First-principles data

[DFT-r2SCAN] amorphous iron-phosphorus (78 at.% Fe and 22 at.% P) (remark: a learned potential made the glass): density (d) = 7.092 g/cm³, mean number of nearest neighbours = 12.24, avg. bond length = 2.563 Å, E_form = -0.128 eV/atom
[r2SCAN+rVV10] amorphous Al35.9Hf7.9O29.2N27 (remark: a learned potential made the glass): mass per unit volume = 4.67 g/cm³
[r2SCAN+rVV10] amorphous Hf58Al42 oxynitride with 43% N (remark: a learned potential made the glass): density (d) = 7.628 g/cm³, elastic modulus = 167.182 GPa, average cation CN = 5.220, avg. bond length = 2.029 Å, E_form = -2.617 eV/atom
[r2SCAN+rVV10] amorphous germanium-antimony-selenium (13 at.% Ge, 57 at.% Sb and 30 at.% Se) (remark: a learned potential made the glass): density (d) = 5.635 g/cm³, elastic modulus = 29.435 GPa, mean number of nearest neighbours = 2.950, avg. bond length = 2.727 Å, E_form = -0.011 eV/atom
[r2SCAN+rVV10] amorphous Si68Nb27La5 oxide (remark: a learned potential made the glass): density (d) = 2.887 g/cm³, elastic modulus = 49.768 GPa, average cation CN = 4.354, avg. bond length = 1.772 Å, E_form = -2.950 eV/atom
[r2SCAN+rVV10] amorphous Zn-In-Si-Ga-O (cation ratio Zn:In:Si:Ga = 46:26:15:13) (remark: a learned potential made the glass): mass per unit volume = 5.42 g/cm³
[r2SCAN+rVV10] amorphous Al19.7Si7.6La7.2Hf5.6O46.1N13.8 (remark: a learned potential made the glass): density (d) = 4.840 g/cm³, elastic modulus = 122.066 GPa, average cation CN = 5.054, avg. bond length = 2.042 Å, E_form = -2.873 eV/atom
[r2SCAN+rVV10] amorphous Ta-Zn-O (cation ratio Ta:Zn = 67:33) (remark: a learned potential made the glass): density (d) = 7.361 g/cm³, elastic modulus = 95.515 GPa, average cation CN = 5.294, avg. bond length = 1.968 Å, E_form = -2.715 eV/atom